Simulation summary

Calculations on iron tetrapolyvanadate (Fe2V4O13) (P2/m, No. 10) with r2SCAN+U yield a magnetic moment of 0.00 μB/atom.

Calculations on Rb6TaNbSe8 (F-43m) with HSE06 yield a magnetic moment of 0.00 μB/atom.

With r²SCAN, we obtain for ScTiO2(AsO4) (Pna21, No. 33) a magnetic moment of 0.00 μB/atom.

Calculations on intermetallic Hf2Zr2In (Cmmm, No. 65) with r²SCAN yield a magnetic moment of 0.00 μB/atom.

With r2SCAN+rVV10, we obtain for Na2ZnSiS4 (I-4, No. 82) a magnetic moment of 0.00 μB/atom.

With r2SCAN+rVV10, we obtain for Ba2BiCrO6 (Fm-3m) (remark: the magnetic order is undecided) a magnetic moment of 0.00 μB/atom.

With r2SCAN+rVV10, we obtain for Co2MnSe4 (Fd-3m) a magnetic moment of 0.00 μB/atom.

With r²SCAN, we obtain for aluminum titanium molybdenum oxide (AlTiMoO6) (Cmmm, No. 65) a magnetic moment of 0.00 μB/atom.

With r²SCAN, we obtain for intermetallic ZrPtGa (Pnma, No. 62) a magnetic moment of 0.00 μB/atom.

With r2SCAN+U, we obtain for triuranium octoxide (U3O8) (Cmmm, No. 65) a magnetic moment of 0.00 μB/atom.

With r2SCANh, we obtain for thallium chromium sulfide (TlCrS2) (R-3m, No. 166) a magnetic moment of 0.75 μB/atom. Experimentally, TlCrS2 (phase not stated) has a saturation moment per atom of 0.497 μB (powder, 3 K).

With r²SCAN, we obtain for lithium nickel rhodium oxide (Li3Ni2RhO6) (C2/m, No. 12) (remark: the magnetic order is undecided) a magnetic moment of 0.17 μB/atom.